Computed values

Formula	Space group	Case	Theory	Remark	Result
orthorhombic CaMgC₃	Pmn2₁	-	DFT (r2SCAN)	-	Debye temperature from elastic constants 493.1 K
Sr3V2O8	R-3m	Ce substituting for V, 1 in 4	TM	doubtful: it includes the strain energy of another functional's geometry	substitution energy E_sub 3.15 eV
tetragonal Ti₂Ag	I4/mmm	Pd replacing Ag (Pd_Ag), 1 in 9	PET-OMat-S (machine-learned potential)	-	substitution energy E_sub -0.94 eV
Cr2NiB2	Immm	(100) surface, 10.6 Å film	HISS	-	density of electronic states g(E) within roughly 0.2 eV on either side of the Fermi level 0.254 states/eV per atom
shcherbinaite (divanadium pentoxide)	-	Mn replacing vanadium (Mn_V), 25% Mn	DFT (r2SCAN)	doubtful	lattice parameter c 4.448 Å
Cd6SSe2Te3	Cm	neutral Cd vacancy (site 6 of 6), 36-atom cell	DFT (r2SCAN)	-	mean radial displacement of the defect's first coordination shell (positive outward) -0.167 Å; maximum host-atom displacement 0.393 Å
MgTiCuIn	P4mm	(110) surface, 4.3 Å film	DFT (r2SCAN)	-	surface energy σ 1.13 J/m^2
Cs2TaBr6	Fm-3m	-	SOGGA	-	density of electronic states g(E) within roughly 0.2 eV on either side of the Fermi level 1.104 states/eV per atom